Simulation summary

Within r2SCAN, SnTa2O6 (space group C2/c) is found to have a share of Sn s in the valence edge of 45 %.

TiSn(BO3)2 (space group R-3, No. 148) was studied in r2SCAN, where its share of Sn s in the valence edge equals 34 %.